PBE predicts that GaNbO2Se2 (Cmmm) (remark: doubtful) has a density of states within about 0.2 eV of the Fermi level of 0.110 states/eV per atom.